1. Mg4Ga in Imma: r2SCAN meta-GGA formation energy per atom 0.0 eV atom⁻¹
2. Tl3Cd2NpSe6 in C2/m: r²SCAN+rVV10 formation energy per atom -0.8 eV atom⁻¹
3. Tb11Pd4In9 in Cmmm: r2SCAN meta-GGA formation energy per atom -0.8 eV atom⁻¹
4. Co5GaAl4 in P4/mmm: r2SCAN meta-GGA formation energy per atom -0.5 eV atom⁻¹
5. MnCo6Al5 in Cmmm: r2SCAN meta-GGA formation energy per atom -0.5 eV atom⁻¹
6. CaAg2GeSi in I4mm: r2SCAN meta-GGA formation energy per atom -0.3 eV atom⁻¹
7. PtCu15Zn4 in P4/mmm: r2SCAN meta-GGA formation energy per atom -0.1 eV atom⁻¹
8. MgZr2Pt9 in P4/mmm: r2SCAN meta-GGA formation energy per atom -1.0 eV atom⁻¹
9. Sc5Pd2Al4 in Pbam: r2SCAN meta-GGA formation energy per atom -0.7 eV atom⁻¹
10. LiMnO(AsO4) in P-1: r²SCAN+U formation energy per atom -1.8 eV atom⁻¹
11. Ti5Si3C in P63/mcm: r2SCAN meta-GGA formation energy per atom -0.9 eV atom⁻¹
12. Ti6CON in P42nm: r2SCAN meta-GGA formation energy per atom -1.4 eV atom⁻¹
13. InSb2Se4Cl in C2/m: r²SCAN+rVV10 formation energy per atom -0.6 eV atom⁻¹
14. La2IrPd3Sb4 in P-4m2: r2SCAN meta-GGA formation energy per atom -0.9 eV atom⁻¹
15. BaCu5GaP2 in P4/mmm: r2SCAN meta-GGA formation energy per atom -0.4 eV atom⁻¹
16. Tl2SrNpF8 in Pmmm: r²SCAN+U formation energy per atom -3.4 eV atom⁻¹
17. Tl2BiFeO6 in C2/c: r²SCAN+U formation energy per atom -1.1 eV atom⁻¹
18. ZnNbF6 in C2/m: r2SCAN meta-GGA formation energy per atom -3.0 eV atom⁻¹
19. HfZrTiNb in P4mm: r2SCAN meta-GGA formation energy per atom 0.1 eV atom⁻¹
20. TlInCr2O8 in P-3m1: r2SCAN meta-GGA formation energy per atom -1.7 eV atom⁻¹
21. Rb3NaU3S8 in R-3m: r²SCAN+rVV10 formation energy per atom -1.7 eV atom⁻¹
22. K3Ba2NpO6 in C2/m: r²SCAN+U formation energy per atom -2.6 eV atom⁻¹
23. Rb2LaNpSe4 in P2/m: r²SCAN+rVV10 formation energy per atom -1.9 eV atom⁻¹
24. BaMg6 in Pnma: r2SCAN meta-GGA formation energy per atom 0.0 eV atom⁻¹
25. Ti2CSb in P63/mmc: r2SCAN meta-GGA formation energy per atom -0.8 eV atom⁻¹
26. AgAl2O2(AsO4) in C2/c: r2SCAN meta-GGA formation energy per atom -2.1 eV atom⁻¹
27. Y4Co3Cu in Pmm2: r2SCAN meta-GGA formation energy per atom -0.1 eV atom⁻¹
28. CsUPo2 in P63/mmc: r²SCAN+rVV10 formation energy per atom -1.0 eV atom⁻¹
29. Rb4CoBr6 in Cc: r²SCAN+U+rVV10 formation energy per atom -1.6 eV atom⁻¹
30. Ba6P2I3Cl in C2/m: r²SCAN+rVV10 formation energy per atom -1.8 eV atom⁻¹
31. Y4PdSn8 in Pmm2: r2SCAN meta-GGA formation energy per atom -0.6 eV atom⁻¹
32. La2Au3Al in Pmm2: r2SCAN meta-GGA formation energy per atom -0.9 eV atom⁻¹